First-principles data

Crystal & Space group & Case & Functional & Remark & Result \\
\hline
trigonal BaFeO$_6$I & P312, #149 & neutral O vacancy, 27-atom cell & DFT (PBEsol) & not the ground state & net spin magnetic moment per cell 15 μB; largest local spin magnetic moment μ$_{spin}$ 3.841 μB \\
NiVO4 & Imma & Ta substituting for V, 1 in 6 & EV93 & - & net spin magnetic moment per cell 5.991 μB; largest local spin magnetic moment μ$_{spin}$ 0.781 μB \\
tetragonal Sc$_3$Co$_2$Pd & P4/mmm, #123 & Zn at the Co position, 1 in 8 & r2SCAN+rVV10 & doubtful & net spin magnetic moment per cell 3.173 μB \\
C15 NbCo2 & Fd-3m & Li substituting for Nb, 1 in 8 & DFT-LDA & doubtful & net spin magnetic moment per cell 0.005 μB; largest local spin magnetic moment μ$_{spin}$ 0.001 μB \\
tetragonal CrPtPd$_6$ & P4/mmm, #123 & Au at the Pt position, 1 in 4 & rev-vdW-DF2 & doubtful & net spin magnetic moment per cell 8.69 μB \\
monoclinic Y$_2$HfO$_5$ & C2/c, #15 & Ta at the Hf position, 1 in 4 & r2SCAN meta-GGA & - & net spin magnetic moment per cell 1 μB; largest local spin magnetic moment μ$_{spin}$ 0.406 μB \\
cadmium germanium phosphide chalcopyrite & - & Co at the Ge position, 1 in 8 & r2SCAN+rVV10 & - & net spin magnetic moment per cell 1 μB; largest local spin magnetic moment μ$_{spin}$ 0.969 μB \\
scheelite-type LuVO4 & I41/a & Ir substituting for V, 1 in 4 & r2SCAN meta-GGA & - & net spin magnetic moment per cell 2 μB \\
orthorhombic LaPS & Pnma, #62 & Si at the P position, 1 in 8 & r2SCAN meta-GGA & doubtful: the moment doesn't fit the electron count, so bands are partly filled on this k-mesh & net spin magnetic moment per cell 0.875 μB; largest local spin magnetic moment μ$_{spin}$ 0.150 μB \\
Hf2Co12Si7 & P-6 & neutral Co vacancy (9-fold site), 42-atom cell & r2SCAN meta-GGA & doubtful: the moment doesn't fit the electron count, so bands are partly filled on this k-mesh & net spin magnetic moment per cell 10.36 μB; largest local spin magnetic moment μ$_{spin}$ 1.357 μB \\
monoclinic indium niobate & P2/c, #13 & Zn at the Nb position, 1 in 4 & DFT (PBEsol) & - & net spin magnetic moment per cell 3 μB; largest local spin magnetic moment μ$_{spin}$ 0.588 μB \\
Ca3MgO4 & P4/mmm & neutral Ca vacancy (site 2 of 2), 32-atom cell & DFT (PBEsol) & doubtful: the moment doesn't fit the electron count, so bands are partly filled on this k-mesh & net spin magnetic moment per cell 1.548 μB; largest local spin magnetic moment μ$_{spin}$ 0.242 μB \\